delafossite CuInO2 (R-3m), Re substituting for In, 1 in 7 / r2SCAN+rVV10 / substitution energy 2.75 eV
HfTaSe<sub>2</sub>Te<sub>2</sub> (No. 10), Lu<sub>Hf</sub>, 1 out of 4 / BEEF-vdW (remark: doubtful: it includes the strain energy of another functional's geometry) / substitution energy -0.65 eV